Computed values

When InCrWO6 in P-31c is calculated with r2SCAN+U, the K/G is 2.15, the v$_l$ is 6.40 km/s, the transverse elastic wave velocity v$_t$ is 3.43 km/s, the average sound speed v$_{avg}$ is 3.83 km/s, the T$_D$ is 507 K and the minimal lattice thermal conductivity (k$_{min}$) is 1.5 W/mK. When C$_6$H$_8$AgIN$_2$ in P-1, #2 is calculated with DFT-HSE06, the calculated direct gap E$_g$^dir is 3.43 eV, the calculated band-gap energy (incl. SOC) is 3.30 eV and the calculated direct band gap with SOC is 3.31 eV. When TaNi$_2$Te$_2$Se in P2$_1$/m, #11 is calculated with r2SCAN+rVV10, the electron occupation of the 3d subshell per nickel atom is 8.9, the occupied Ni 3d band center relative to the Fermi level is -1.98 eV, the electron occupation of the 5d subshell per tantalum atom is 4.1, the occupied Ta 5d band center relative to the Fermi level is -3.12 eV, the electron occupation of the 5s subshell per tellurium atom is 1.8 and the occupied Te 5s band center relative to the Fermi level is -11.69 eV. When MnSbSe in P21/c is calculated with DFT-r2SCAN, the mean atomic volume is 23.9 Å3/atom. We ran r2SCAN+rVV10 on recoil-free γ-ray resonance absorption by tin-119 in PtSnTe$_4$ in P2/m, #10 and found that its Sn Mössbauer isomer shift with respect to CaSnO$_3$ or SnO$_2$ is 2.02 mm/s, its QS(Sn) is 0.48 mm/s, its electric field gradient V$_{zz}$ at Sn is -5.38 ×10²¹ V/m² and its quadrupole asymmetry parameter for tin is 0.66. When C$_{17}$H$_{15}$NO$_2$ in P-1, #2 is calculated with r2SCAN+rVV10, the mean C Bader volume is 10.2 Å3, the mean H Bader volume is 6.3 Å3, the mean O Bader volume is 15.7 Å3 and the mean N Bader volume is 10.9 Å3. When Mg6VH16 in Fm-3m is calculated with DFT-r2SCAN, the average net Bader charge per Mg atom is 1.70 e, the average net Bader charge per V atom is 1.39 e and the average net Bader charge per H atom is -0.73 e. When Mg$_2$P$_2$Se$_6$ in C2/m, #12 is calculated with r2SCAN+rVV10, the electric field gradient V$_{zz}$ at Mg is -0.21 ×10²¹ V/m², the quadrupole asymmetry parameter for magnesium is 0.13, the unsigned quadrupole coupling constant (QCC) of Mg is 1.03 MHz, the highest zero-field quadrupole resonance frequency of the Mg nuclei is 0.307 MHz, the electric field gradient V$_{zz}$ at P is -0.057 ×10²¹ V/m² and the quadrupole asymmetry parameter for phosphorus is 0.65. We ran r2SCAN+rVV10 on Na$_2$BiSnCl$_8$ in P2/m, #10 and found that its ΔH$_f$ is -1.46 eV/atom. We ran r2SCAN+U on Zn$_2$MnSbO$_6$ in P1, #1 and found that its shear modulus G is 76.9 GPa, its Young's modulus E is 202 GPa, its Poisson ratio (ν) is 0.31, its mass per unit volume is 6.25 g/cc, its bulk modulus B is 170 GPa and its A^U is 0.35. We ran DFT-r2SCAN on LaCuGa$_2$ in Cmcm, #63 and found that its lightness in the CIE L*a*b* color space is 82, its a* is -1, its CIE 1976 b* coordinate is 3 and its chroma (C*$_{ab}$) is 3. When Y$_4$CTe$_2$S in P2/m, #10 is calculated with DFT-r2SCAN, the reflectance dip wavelength is 460 nm and the reflectance at the dip is 26 %. When CuSb2F8 in C2/m is calculated with r2SCAN+rVV10, the size of the spin moment per copper atom with spin-orbit interaction included is 0.74 Bohr magnetons. When the 193Ir Mössbauer spectrum of RhIr in C2/m is calculated with DFT-r2SCAN, the Ir isomer shift δ (vs. Ir metal) is 0.39 mm/s. When K$_3$Tl$_3$NiBr$_8$ in R-3m, #166 is calculated with r2SCAN+U+rVV10, the effective hole mass parallel to the ab plane is 2.2 m₀ and the hole effective mass along the c axis is 0.56 m₀. We ran DFT-r2SCAN on Mn$_2$FeCo$_2$IrAl$_2$ in P-4m2, #115 and found that its μ_Mn is 3.18 Bohr magnetons, its μ_Fe is -1.89 Bohr magnetons, its μ_Ir is 0.21 Bohr magnetons and its μ_Al is -0.04 Bohr magnetons.